PBE0@PBE gives a sheet of BN (space group P-6m2) (4 layers) (remark: doubtful) a VBM depth below vacuum of 7.05 eV.
RPBE predicts that a neutral O-site vacancy (V(O)) (site 3 of 12) in ScAlGa6O12 (space group P1) (40-site supercell, all Δμ = 0 relative to the elemental phases) (remark: doubtful: it includes the strain energy of another functional's geometry) has an E_form of 3.35 eV.
r2SCAN meta-GGA gives NiPt3Si4 (space group I4mm) a DOS within ~0.4 eV of EF of 0.202 states/eV per atom.
optB86b-vdW gives a nanosheet of TiPS3 (space group R-3) (2L) a calculated Eg of 0.00 eV.
LAK gives RuPd2Bi3 (space group R-3c) a DOS within ~0.4 eV of EF of 0.565 states/eV per atom.
PET-OMat-S (machine-learned potential) gives a neutral Ca-site vacancy (V(Ca)) in CaBe2Ge2 (space group P4/nmm) (30-site supercell, all Δμ = 0 relative to the elemental phases) an E_form of 2.71 eV.
revPBE+D3(BJ) gives the (11-20) surface of In3GaN3As (space group P3m1) (7.1 Å film) an electron affinity χ of 4.34 eV.
rev-vdW-DF2 predicts that ScF3 (space group Pm-3m) has a calculated maximum gap around the Fermi energy of 6.032 eV and a calculated energy gap between occupied and unoccupied states of 6.032 eV.
DFT-LDA gives the (001) surface of beta-Sn (space group I41/amd) (11.1 Å film) (remark: doubtful) a DOS within ~0.2 eV of EF of 0.470 states/eV per atom.
PBE+D3 predicts that a nanosheet of CuSnO2 (space group P4mm) (1-layer) (remark: doubtful) has a WF of 5.21 eV.
r2SCAN meta-GGA gives the GeC5(11-20) surface (space group P3m1) (4.1 Å thick layer) a specific surface energy of 1.51 J/m2.
DFT (PBEsol) gives a neutral As self-interstitial (As(i)) in In3NAs2 (space group P3m1) (24-site supercell, all Δμ = 0 relative to the elemental phases) an E_form of 0.89 eV.